Calculated properties

## the aqueous cleavage of the Si-N bond of Si(NHSiH3)(NH2)2-NH2 (a cluster model of silicon nitride) by HF with HCl, 3 further explicit waters, etchant at 1 mol/L, its parts already together, an alternative to the lowest path found, associative path
PBE0-D3(BJ)/SMD//B3LYP-D4 results
remark: this method missed its lab check; ωB97M-V's Si-N barriers are far below those from measured etch rates
effective activation Gibbs energy at 25 °C (maximum rise above the lowest preceding minimum, reactants included): 33.0 kJ/mol

## Hf–O bond cleavage in HfF3-OHf(OH)3 (a cluster model of HfO2) by H2O2 in aqueous solution with the reagent's O–O bond left intact, microsolvated by 3 additional H2O, etchant at 1 M, associative route (new group binds the metal first), not the lowest identified
LC-ωPBE-D3(BJ)/SMD//B3LYP-D4 results
remark: this method missed its lab check; the metal has fewer neighbors than in many solids, so may react far more easily than its film; the metal may hold too few waters; ωB97M-V's barriers on metals are below measured ones; forms with a further bridge, which can be much lower, were left out
effective activation Gibbs energy at 25 °C (maximum rise above the lowest preceding minimum, reactants included): 63.1 kJ/mol

## H3PO4-induced splitting of Si(OH)2F-OSi(OH)3 (SiO2 model cluster) at its Si–O bond under aqueous conditions, no added explicit waters, c(etchant) = 1 mol dm⁻³, alternative associative mechanism, the lowest path found being another
ωB97M-V/C-PCM//B3LYP-D4 results
remark: this method missed its lab check
effective activation Gibbs energy at 25 °C (maximum rise above the lowest preceding minimum, reactants included): 65.1 kJ/mol

## Si–Si scission by aqueous N(CH3)4⁺/OH⁻ in SiH2(OH)-SiH3 (Si cluster model), associative reaction path, 1 M etchant as a preformed complex, 3 added explicit waters
PBE0-D3(BJ)/SMD//B3LYP-D4 results
remark: this method missed its lab check
effective activation Gibbs energy at 25 °C (maximum rise above the lowest preceding minimum, reactants included): 58.7 kJ/mol
log10 of the per-bond transition state theory rate in s⁻¹ at 25 °C with 1 M preformed etchant complex: 2.5

## Si–O bond cleavage in Si(OH)3-OAs(OH)2 (a cluster model of As-doped oxide) by H2PO4⁻ in aqueous solution, explicit solvation by 3 further H2O, 1 mol dm⁻³ etchant, by an associative mechanism
ωB97M-V/SMD//B3LYP-D4 results
remark: this method missed its lab check
effective activation Gibbs energy at 25 °C (maximum rise above the lowest preceding minimum, reactants included): 56.7 kJ/mol
log10 of the per-bond transition state theory rate in s⁻¹ at 25 °C in 1 M etchant: 2.9
log10 k_Eyring (second order, per bond, k in L mol⁻¹ s⁻¹, dilute limit, 25 °C): 2.9

## breaking of the In-N bond in a cluster model of InN, In(OH)2(H2O)-NHIn(OH)2(H2O), on reaction with F⁻ in the aqueous phase, 3 additional explicit water molecules, 1 M etchant, pathway in which the metal first binds the incoming group
LC-ωPBE-D3(BJ)/SMD//B3LYP-D4 results
remark: this method missed its lab check; the metal has fewer neighbors than in many solids, so may react far more easily than its film; the metal may hold too few waters; ωB97M-V's barriers on metals are below measured ones; forms with a further bridge, which can be much lower, were left out
effective activation Gibbs energy at 25 °C (maximum rise above the lowest preceding minimum, reactants included): 66.0 kJ/mol
log10 of the per-bond transition state theory rate in s⁻¹ at 25 °C in 1 M etchant: 1.2

## H3PO4-promoted Si–N hydrolysis of the silicon nitride model cluster Si(NHSiH3)2(NH2)-NHSiH3 in water, explicit solvation by 3 further H2O, 1 mol dm⁻³ etchant, by an associative mechanism
LC-ωPBE-D3(BJ)/SMD//B3LYP-D4 results
remark: this method missed its lab check; another of the molecules may react from a side branch more easily; ωB97M-V's Si-N barriers are far below those from measured etch rates
effective activation Gibbs energy at 25 °C (maximum rise above the lowest preceding minimum, reactants included): 35.1 kJ/mol
log10 of the per-bond transition state theory rate in s⁻¹ at 25 °C in 1 M etchant: 6.6

## the aqueous cleavage of the Si-O bond of SiH(CH3)2-OSiH3 (a cluster model of a silylated oxide or low-k film) by F⁻, 3 further explicit waters, etchant at 1 mol/L, associative path
DLPNO-CCSD(T)/CBS//B3LYP-D4 plus ωB97M-V/SMD solvation results
remark: this method missed its lab check
effective activation Gibbs energy at 25 °C (maximum rise above the lowest preceding minimum, reactants included): 73.9 kJ/mol
log10 of the per-bond transition state theory rate in s⁻¹ at 25 °C in 1 M etchant: -0.1